Computed values

[r2SCAN ΔSCF on r2SCAN+rVV10 geometries] fluorinated m-HfO2(-111) slab with 18.3 F atoms per nm² of surface, O atom (bonded to H and C, and to Hf of the surface; donating an H bond to F) of intact adsorbed iPrOH, θ = 0.76 nm⁻² (remark: not checked against measurements; the surface is metastable, as it has a lower form; a bond of the surface opens): core-level O 1s binding-energy shift (relative to O bonded to H and C in gaseous iPrOH) = 1.06 eV, initial-state part of the O 1s shift (relative to O bonded to H and C in gaseous iPrOH) = 2.90 eV, final-state (screening) part of the O 1s shift (relative to O bonded to H and C in gaseous iPrOH) = -1.84 eV
[r2SCAN+rVV10] initially pristine α-MoO3(010) after substitution of 2 F for each of 7.0 O atoms per nm², 1.29 nm² slab cell (remark: a rebuilt layer, which a real surface needn't reach; from a provisional projection; the slab may be too thin): mean ICOHP per F-Mo bond, added F with 1 Mo neighbors = -5.65 eV, mean F-Mo bond order (ICOBI) for added F bonded to 1 Mo = 0.71
[DFT (r2SCAN)] amorphous InGaZnO4 generated with a cooling rate of 3 K/ps, O atom (bonded to 3 In and 1 Ga; 3.37 Å from the defect) at interstitial H (charge -1; as H on metal; nearest metals In at 1.7 Å, Zn at 2.5 Å, Ga at 2.7 Å, Ga at 2.7 Å and Ga at 3.6 Å) (remark: not checked against measurements; a learned potential made the glass; usually not the lowest form at this charge; includes a lasting rearrangement of the glass; without the cell's charged background, about 0.2 eV higher per unit of positive charge; with the core hole its sign may differ): initial-state O 1s binding energy relative to the average for oxygen in the defect-free film = 0.65 eV, O 1s binding energy shift without final-state effects, relative to the same atom in the absence of the defect = -0.06 eV
[HSE06 on r2SCAN geometries] amorphous 2:1:1 indium-gallium-zinc oxide, In atom (bonded to 5 O at 2.04 to 2.18 Å), quenched structure 6, no defects (remark: such values missed their lab check, which had only other elements; a learned potential made the glass): C_Q (e²qQ/h) of ¹¹⁵In = 272 MHz
[DFT (r2SCAN)] NiSi [No. 62], MnP-type phase, lattice parameters b < a < c, strained equibiaxially in tension parallel to (100), stress-free along the normal: volume strain ε_V at 0.8% in-plane biaxial strain = 0.9 %, volume strain ε_V at 2% in-plane biaxial strain = 2.2 %, volume strain ε_V at 4% in-plane biaxial strain = 4.6 %, volume strain ε_V at 5% in-plane biaxial strain = 5.9 %, volume strain ε_V at 6% in-plane biaxial strain = 6.9 %, volume strain ε_V at 6.7% in-plane biaxial strain = 7.6 %
[ωB97M(2)//PBE0-D3(BJ)] the gas-phase reaction SiH3(nBu) → SiH2 + butane (remark: the same calculation in ωB97M-V missed its lab check): ΔH^‡(298 K), single step = 297.1 kJ mol⁻¹
[B2GP-PLYP-D3(BJ)//ωB97X-D3(BJ)] gas-phase dissociative ionization e⁻ + SnH2(thf) → SnH(thf) + H⁺ + 2 e⁻, thf: tetrahydrofuran (remark: not checked against measurements): thermochemical threshold at 0 K = 16.25 eV
[scalar-relativistic r2SCAN] isolated neutral Fe–Ni diatomic system, lowest electronic state identified: E(HOMO) at a distance of 0.6 Å = -4.76 eV, E(HOMO) at a distance of 0.7 Å = -4.37 eV, E(HOMO) at a distance of 0.8 Å = -4.45 eV, E(HOMO) at a distance of 0.9 Å = -4.43 eV, E(HOMO) at a distance of 1 Å = -4.19 eV, E(HOMO) at a distance of 1.1 Å = -3.73 eV
[ωB97M-V//ωB97X-D3(BJ)] gaseous SnH2Me2, name: dihydridodimethyltin: energy of the optimised cation relative to the vertically ionised molecule = -0.97 eV
[r2SCAN+rVV10] bare Si(001)-2×1, band of the wag of SiH2 bonded to Ge and Si (mixed with the twist of SiH2 bonded to Ge and Si; one mode per cell) at the reacting site after the step Si2H6(g) → Si2H5* + H* (at the two atoms of one dimer (bare Si and bare Ge)), 2.4 nm² per periodic cell (remark: the product may have lower forms): fraction of the band's vibrational character from the assigned motion = 55 %
[r2SCAN-D4/SMD//B3LYP-D4] reaction of OH⁻(aq) with the low-k SiOCH model cluster SiF3-CH3 that cleaves the Si–C bond, extra explicit waters: 6, etchant: 1 M, mechanism: associative (remark: this method missed its lab check; the change with temperature is unreliable): common logarithm of the transition-state theory (TST) rate per bond per second in 1 molar etchant at 80 °C = -5.8
[ωB97X-D3(BJ)] gaseous Mo(CO)(NH3)⁺, sextet, cation of: ammine(carbonyl)molybdenum: zero-point vibrational energy (ZPVE) = 1.252 eV, min. harmonic vib. freq. = 69 1/cm, highest normal-mode frequency (harmonic) = 3558 1/cm